Simulation summary

DFT (r2SCAN) predicts that rocksalt lanthanum monoxide has an enthalpy of formation of -3.06 eV per atom.

rev-vdW-DF2 gives F6Hg3W (space group P-31m, #162) a maximum local moment m_max of 0.14 Bohr magnetons, a μ0M of 0.02 T, an abs((N_↑ − N_↓)/(N_↑ + N_↓)) at EF of 83 % and an energy of the lowest non-ferromagnetic order relative to the ferromagnetic state of 10 meV per magnetic atom.

DFT-PBE predicts that BIrLuNi (space group C2, #5) has a density of 12.67 g/cm^3, an energy relative to the most stable decomposition products of 3 meV per atom, an energy of cohesion of 6.28 eV per atom and a D(EF) of 0.58 per eV per atom.

DFT (r2SCAN) predicts that As2PtSi2 (space group P21, #4) has a V/N of 18.4 Å3/atom.

DFT (r2SCAN) predicts that Al2Pd5Y (space group I4/mmm, #139) has a density of 8.92 g/cm^3, an energy relative to the most stable decomposition products of -53 meV per atom, an energy of cohesion of 4.93 eV per atom and a D(EF) of 0.24 per eV per atom.

DFT-PBE gives Cu3Pd2Y (space group P6/mmm, #191) a density of 8.40 g/cm^3, an energy relative to the most stable decomposition products of 12 meV per atom, an energy of cohesion of 4.15 eV per atom and a D(EF) of 0.33 per eV per atom.

HSE06+D3 predicts that IPTe (space group R3m, #160) has a theoretical smallest valence-to-conduction band separation at the same k-point of 1.26 eV, a density of 5.70 g/cm^3 and an energy relative to the most stable decomposition products of 127 meV per atom.

DFT (r2SCAN) predicts that Ho3O3Sb (space group C2/m, #12) has an enthalpy of formation of -3.17 eV per atom.